Computed values

compound	space group	method	shear modulus G [GPa]	E-modulus [GPa]
WFe6Si	P4/mmm	r²SCAN	95	242
tetragonal YFeB	P4/nmm	r²SCAN	32	86
rhombohedral Ba$_2$SbI	R-3m	r²SCAN	13	32
hexagonal TiCrGe	P-62m	r²SCAN	87	211
cubic Ti$_2$Co$_3$RhSn$_2$	Pn-3m	r²SCAN	84	217
tetragonal BaIr$_2$Si$_2$	I4/mmm	r²SCAN	63	151
CdO	Fm-3m	r²SCAN	53	143
FePdPt	P3m1	r²SCAN	74	199